Calculated properties

amorphous InGaZnO4 generated with a cooling rate of 270 K/ps, O atom (neighbours Ga at 1.91 Å (which has 4 O), Zn at 1.94 Å (3 O), Zn at 2.02 Å (3 O), Zn at 2.21 Å (6 O); 3.03 Å from the defect) at an O vacancy (charge 0; the missing O was bonded to 1 In, 1 Ga and 2 Zn; nearest metals Ga at 1.5 Å, In at 1.9 Å, Zn at 2.2 Å, Zn at 2.5 Å and In at 3.5 Å) by r²SCAN with half a core hole (remark: such values missed their lab check; a learned potential made the glass) => O K-edge NEXAFS onset shift referenced to the same atom without the defect -0.30 eV, O K-edge absorption centroid shift relative to the same atom without the defect -0.01 eV